Formula; System; Functional; Remark; Isotropic ¹¹⁵In hyperfine coupling a [MHz]; Axial ¹¹⁵In hyperfine coupling b (A∥ = a + 2b) [MHz]
cubic In2O3; N interstitial, charge +2, spin 1/2, about C1 symmetry, nucleus: In with 6 O at 2.10 to 2.27 Å, 2.85 Å from the atom with the most spin; DD-PBE0 on HSE06 geometries; the isotropic part lacks core polarization; 66.3; 2.70